DFT results

[r²SCAN] O vacancy with added H near the amorphous SiO₂/amorphous InGaZnO₄ interface, 2.2 Å from interface 1 on the amorphous InGaZnO₄ side (remark: one site in one model; the passivant doesn't stay bonded at the defect; its depth differs with its charge; this method missed its lab check): O-H bond length (charge state +3) = 1.001 Å, harmonic O-H stretch wavenumber (charge state +3) = 3015 cm-1, anharmonic O-H stretch wavenumber (charge state +3) = 2576 cm-1, harmonic O-D stretch wavenumber (charge state +3) = 2195 cm-1, anharmonic O-D stretch wavenumber (charge state +3) = 1971 cm-1
[r²SCAN] O vacancy decorated with 2 H atoms near the amorphous HfO₂/amorphous InGaZn₄O₇ interface, 1.0 Å from interface 1 on the amorphous HfO₂ side (remark: one site in one model; the passivant doesn't stay bonded at the defect; the defect moves or rebonds away from this site; its depth differs with its charge; this method missed its lab check): O-H bond length (charge state +4) = 1.010 Å, harmonic O-H stretch wavenumber (charge state +4) = 2759 cm-1, harmonic O-D stretch wavenumber (charge state +4) = 2009 cm-1, anharmonic O-D stretch wavenumber (charge state +4) = 1697 cm-1
[r²SCAN] W replacing Ga, plus added H, near the interface of an amorphous HfO₂ layer on amorphous InGa₃Zn₂O₈, 5.8 Å from interface 1 on the amorphous InGa₃Zn₂O₈ side (remark: one site in one model; this method missed its lab check): O-H bond length (charge state +4) = 0.999 Å, harmonic O-H stretch wavenumber (charge state +4) = 3050 cm-1, anharmonic O-H stretch wavenumber (charge state +4) = 2658 cm-1, harmonic O-D stretch wavenumber (charge state +4) = 2221 cm-1, anharmonic O-D stretch wavenumber (charge state +4) = 2018 cm-1
[r²SCAN] oxygen vacancy after addition of 2 H in the near-interface region of Al₂O₃ (amorphous) on In₂O₃(001) (bixbyite), 1.9 Å from interface 1 on the amorphous Al₂O₃ side (remark: one site in one model; the passivant doesn't stay bonded at the defect; this method missed its lab check): O-H bond length (charge state +4) = 1.005 Å, harmonic O-H stretch wavenumber (charge state +4) = 2928 cm-1, anharmonic O-H stretch wavenumber (charge state +4) = 2479 cm-1, harmonic O-D stretch wavenumber (charge state +4) = 2131 cm-1, anharmonic O-D stretch wavenumber (charge state +4) = 1902 cm-1
[r²SCAN] Sn replacing In, plus added H, near the interface of an amorphous HfO₂ layer on amorphous In₂O₃, 3.0 Å from interface 1 on the amorphous In₂O₃ side (remark: one site in one model; this method missed its lab check): O-H bond length (charge state +4) = 0.978 Å, harmonic O-H stretch wavenumber (charge state +4) = 3508 cm-1, anharmonic O-H stretch wavenumber (charge state +4) = 3282 cm-1, harmonic O-D stretch wavenumber (charge state +4) = 2554 cm-1, anharmonic O-D stretch wavenumber (charge state +4) = 2434 cm-1